DFT results

| Formula | System | Theory | Remark | Segregation energy at the most stable site, relative to a substitutional site in bulk Cu (negative = favorable segregation) [eV] |
|---|---|---|---|---|
| Mo segregated at the Σ5 (310)[001] symmetric tilt grain boundary in fcc Cu | one solute atom per 0.81 nm² | GGA-PBEsol | the same calculation in r2SCAN missed its lab check | -0.78 |